We ran r2SCAN+rVV10 with HSE06 band edges on the SrNbO3 (010) (Pnma)/SrWO4 (001) (I41/a) contact (remark: this method failed a lab check: a barrier's change between two metals on one substrate) and found that its n-type barrier height is 0.818 eV and its p-type barrier height is 5.13 eV.
When the Cu (111) (Fm-3m)/Pr2O2Se (0001) (P-3m1) contact is calculated with r2SCAN+rVV10 with HSE06 band edges (remark: this method failed a lab check: a barrier's change between two metals on one substrate; 4f levels left out), the n-type barrier height is 1.22 eV and the p-type barrier height is 1.78 eV.
When single-layer Sb2Te3 in contact with Bi (0001) is calculated with r2SCAN+rVV10 with HSE06 band edges (remark: this method failed a lab check: a barrier's change between two contacts, against spectra), the n-type barrier height is -0.237 eV and the p-type barrier height is 0.971 eV.
When Pt(001) on Hf-ended SrHfO3(010) (orthorhombic perovskite structure) is calculated with r2SCAN+rVV10 with HSE06 band edges, the n-type barrier height is 3.24 eV.
When the Ru (0001) (P63/mmc)/Te2O5 (001) (P21) contact is calculated with r2SCAN+rVV10 with HSE06 band edges (remark: this method failed a lab check: a barrier's change between two metals on one substrate), the n-type barrier height is 0.981 eV and the p-type barrier height is 2.35 eV.
When Pnma Ru4Si3(001) on Cc Cu2SnS3(010) is calculated with r2SCAN+rVV10 with HSE06 band edges (remark: this method failed a lab check: a barrier's change between two metals on one substrate), the n-type barrier height is -0.0502 eV and the p-type barrier height is 0.653 eV.
When Fm-3m Ca(111) on Pmc21 AlGaN2(010) [wurtzite (10-10)], fit 2 is calculated with r2SCAN+rVV10 with HSE06 band edges (remark: this method failed a lab check: a barrier's change between two metals on one substrate), the n-type barrier height is 1.98 eV and the p-type barrier height is 2.41 eV.
We ran r2SCAN+rVV10 with HSE06 band edges on Cu (111) deposited on HfSiO4 (101) and found that its n-type barrier height is 3.78 eV.
We ran r2SCAN with HSE06 band edges on Tm on ZnTe(001) (remark: this method failed a lab check: a barrier's change between two contacts on one III–V crystal; this method failed a lab check: a barrier's change between two nitrides or other such compounds on Si or Ge; 4f levels left out) and found that its n-type barrier height is 0.602 eV and its p-type barrier height is 1.36 eV.
When Ag(001) on WO3(010) (monoclinic tungsten trioxide structure) is calculated with r2SCAN+rVV10 with HSE06 band edges, the n-type barrier height is 0.109 eV.
We ran r2SCAN+rVV10 with HSE06 band edges on the Re (0001) (P63/mmc)/Gd2Ti2O7 (110) (Fd-3m) contact (remark: this method failed a lab check: a barrier's change between two metals on one substrate; 4f levels left out) and found that its n-type barrier height is 0.789 eV and its p-type barrier height is 3.70 eV.
When the TiAl (001) (P4/mmm)/Ga4GeO8 (001) (C2/m) contact, lattice match 2 is calculated with r2SCAN+rVV10 with HSE06 band edges (remark: this method failed a lab check: a barrier's change between two metals on one substrate), the n-type barrier height is 0.321 eV and the p-type barrier height is 3.93 eV.